r2SCAN meta-GGA predicts that LaMnN2 in Pmmn (at 600 K) has a frequency ω at which the normalized cumulative κL of 100 nm grains reaches 50% of 111 cm^-1 and a frequency ω at which the normalized cumulative κL of 100 nm grains reaches 90% of 488 cm^-1.

r2SCAN meta-GGA predicts that Ce1 La1 N2 in R3̄m has a phonon free energy Fph(50 K) of 37 meV per atom, a phonon free energy Fph(100 K) of 35 meV per atom, a phonon free energy Fph(200 K) of 19 meV per atom, a phonon free energy Fph(298 K) of -6 meV per atom, a phonon free energy Fph(600 K) of -127 meV per atom and a phonon free energy Fph(1000 K) of -345 meV per atom.

r²SCAN+SOC predicts that electrons in Zr3Pd4Bi2Sb2 in I-42m (remark: The undoped crystal's own electrons and holes change the coefficient by 10 μV/K or more up to 10¹⁸ per cm³ at 600 K and up to 10¹⁹ at 900 K, and the second set's often at heavier doping and lower temperature too. Those values hang on the gap, and on giving electrons and holes the same relaxation time. HSE06 gives these bands a gap of 0.78 eV) has a maximum PF/τ at room temperature with a Seebeck coefficient of at least 100 μV/K in magnitude of 13 ×10¹⁰ W/(m K² s).

r2SCAN meta-GGA predicts that Fe1 Pt1 Sb2 Zr2 in I4̄2d has a max. longitudinal piezo coefficient e of 0.57 C/m², a maximum d33 over all directions of 4.2 pC/N, a largest shear component of the piezoelectric strain tensor of 11.0 pC/N, a hydrostatic piezoelectric strain coefficient (magnitude) of 0.0 pC/N, an effective g33 along the optimum direction of 16.7 mV m/N and a maximum piezoelectric coupling k² for the thickness mode of 0.5 %.